Calculations on TaPb2CGe2 (P3m1) (at 1 GPa) with PET-MAD-S 1.6 (machine-learned potential) yield a volume of 21.8 Å³ per atom. With PBE, we obtain for ordered NiGe0.125Si0.875 (Pm) (+3.6% uniaxial strain along [001]) a volume of 12.5 Å³ per atom. With PBE+D3(BJ), we obtain for ordered HgS0.5Se0.5 (P3m1) (-1.2% biaxial strain in the (0001) plane) a volume of 27.6 Å³ per atom. With PBE+D3(BJ), we obtain for ordered W0.25Mo0.75S2 (Pmm2) a volume of 17.3 Å³ per atom. Calculations on TiNbRu4PtAl3 (Amm2) with PET-OMat-S (machine-learned potential) yield a volume of 14.6 Å³ per atom. Calculations on ThOs2Si2 (I4/mmm) (+3% uniaxial strain along [001]) with SevenNet-0 (machine-learned potential) yield a volume of 17.8 Å³ per atom. With PET-OMat-S (machine-learned potential), we obtain for WTiO4 (Cmmm) (remark: doubtful: it relaxed to a cell whose proportions differ from the given one's by over 8%) a volume of 11.5 Å³ per atom. With PET-OMat-S (machine-learned potential), we obtain for MnZnS2 (Cm) (+0.75% biaxial strain in the (010) plane) a volume of 21.4 Å³ per atom.